DFT results

compound; system; method; remark; result
EtOH adsorbed on fluorinated monoclinic HfO2(-111), with 18.3 F per nm²; undissociated, 0.76 molecules/nm²; r²SCAN+rVV10; "the surface is metastable, as it has a lower form; a bond of the surface opens"; "surface distortion energy 0.69 eV; adsorbate strain energy (distortion/interaction analysis) 0.08 eV; interaction energy of adsorbate and substrate frozen in their adsorbed geometries -2.22 eV; ΔEc,nl on adsorption (nonlocal dispersion term) -0.31 eV"
propene adsorbed on α-cristobalite SiO2(101) with 4.9 single silanols per nm²; undissociated, 0.61 molecules/nm²; r²SCAN+rVV10; -; "surface distortion energy 0.06 eV; adsorbate strain energy (distortion/interaction analysis) 0.00 eV; interaction energy of adsorbate and substrate frozen in their adsorbed geometries -0.51 eV; ΔEc,nl on adsorption (nonlocal dispersion term) -0.18 eV"
BCl3 on Si(100)-(2×1) with each dimer atom capped by a single Cl; undissociated, 0.85 molecules/nm²; r²SCAN+rVV10; -; "surface distortion energy 0.00 eV; adsorbate strain energy (distortion/interaction analysis) 0.00 eV; interaction energy of adsorbate and substrate frozen in their adsorbed geometries -0.25 eV; ΔEc,nl on adsorption (nonlocal dispersion term) -0.18 eV; adsorption-induced change in zero-point energy 0.01 eV; largest harmonic wavenumber of the adsorbed species 947 cm⁻¹"